crystal	symmetry	case	functional	remark	result
MgZnSeS	R3m	Al on Mg's site, in the growth that favours it most	r²SCAN with HSE06 band edges	-	defect formation energy ΔHD,q (q = +1, EF = EV) -1.80 eV; defect formation energy ΔHD,q (q = 0, EF = EV) 1.18 eV; defect formation energy ΔHD,q (q = -1, EF = EV) 4.82 eV
Mg2Si2AsP3	C2, No. 5	substitutional Al on the Mg site (Al_Mg), in the growth that favours it most	r²SCAN with HSE06 band edges	-	defect formation energy ΔHD,q (q = +1, EF = EV) -0.74 eV; defect formation energy ΔHD,q (q = 0, EF = EV) 1.15 eV
4H-AlN	-	native Al interstitial (Al_i), in the growth that favours it most	r²SCAN with HSE06 band edges	further charges may be stable	defect formation energy ΔHD,q (q = +3, EF = EV) -3.26 eV; defect formation energy ΔHD,q (q = +1, EF = EV) 4.91 eV
AgZn2AlSe4	I-42m, No. 121	substitutional Mg on the Al site (Mg_Al), in the growth that favours it most	r²SCAN with HSE06 band edges	-	defect formation energy ΔHD,q (q = +1, EF = EV) 1.30 eV; defect formation energy ΔHD,q (q = 0, EF = EV) 1.26 eV; defect formation energy ΔHD,q (q = -1, EF = EV) 1.41 eV
KScO2	R-3m, No. 166	H interstitial defect (H_i), in the growth that favours it most	r²SCAN with HSE06 band edges	-	defect formation energy ΔHD,q (q = +1, EF = EV) -1.26 eV; defect formation energy ΔHD,q (q = -1, EF = EV) 6.28 eV
Ba2Sn3O8	C2/m, No. 12	Sn on the Ba site (Sn_Ba), in the growth that favours it most	r²SCAN with HSE06 band edges	further charges may be stable	defect formation energy ΔHD,q (q = +2, EF = EV) -3.19 eV; defect formation energy ΔHD,q (q = +1, EF = EV) -1.46 eV; defect formation energy ΔHD,q (q = 0, EF = EV) 0.21 eV
Ta2RuPtSn2	I-42d	Ru vacancy, in the growth that favours it most	r²SCAN with HSE06 band edges	further charges may be stable	defect formation energy ΔHD,q (q = +2, EF = EV) 1.38 eV; defect formation energy ΔHD,q (q = +1, EF = EV) 2.52 eV; defect formation energy ΔHD,q (q = 0, EF = EV) 3.77 eV
defect chalcopyrite CdAl2Te4	I-4, No. 82	Te on the Cd site (Te_Cd), in the growth that favours it most	r²SCAN+rVV10 with HSE06 band edges	further charges may be stable	defect formation energy ΔHD,q (q = +2, EF = EV) 0.30 eV; defect formation energy ΔHD,q (q = +1, EF = EV) 0.54 eV; defect formation energy ΔHD,q (q = 0, EF = EV) 1.25 eV; defect formation energy ΔHD,q (q = -1, EF = EV) 2.89 eV; defect formation energy ΔHD,q (q = -2, EF = EV) 4.46 eV